rhombohedral Mg₃Ni₄O₈ (R3̄m) was studied in r2SCAN+U, where its lead of parallel spins over the best other order equals -2 meV per magnetic atom.

orthorhombic URe₂ (Cmcm) was studied in PBE, where its density equals 18.63 g/cm³, its energy above competing phases equals -12 meV/atom, its cohesive energy equals 7.33 eV/atom and its states at Fermi level equals 1.53 per eV per atom.

Within HSE06, zinc blende cobalt mononitride is found to have a calculated band gap of 0.00 eV.

Within r²SCAN, rhombohedral Cu₃Au₃Si (R3̄m) is found to have a bulk modulus of 147 GPa.